Calculated properties

At the r2SCAN+rVV10 level, initially bare GaAs(110), after adsorbing 3.0 H per nm² (1.35 nm² cell) (remark: from a provisional projection) shows a pre-modification mean ICOHP of the back bonds to As that survive, at surface Ga that becomes bonded to 1 added H of -5.45 eV and an average Ga-As back-bond ICOHP after surface modification (unbroken bonds, surface Ga with 1 added H) of -4.74 eV.